Simulation summary

Calculations on the reaction MoHCp2* → MoCp2* + H* on Si-terminated Mo5Si3(110) with optB88-vdW//rev-vdW-DF2 (remark: the same calculation in rev-vdW-DF2 missed its lab check) yield an activation energy (E_a) relative to the adsorbed reactant state of 0.60 eV.
Calculations on an O vacancy with added Cl near the interface of amorphous HfO2 on monolayer WS2 (1.1 Å into the amorphous HfO2 from interface 1) with HISS (remark: one site in one model; the defect moves or rebonds away from this site; a lower structure may be missing; not checked against measurements) yield a binding energy (positive if bound) relative to a free Cl atom, Fermi level at the VBM of monolayer WS2 of 1.04 eV, a binding energy (positive if bound) relative to a free Cl atom, Fermi level at mid-gap of monolayer WS2 of 2.12 eV and a binding energy relative to a free Cl atom, positive if bound, Fermi level at the conduction-band bottom of 1L WS2 of 3.20 eV.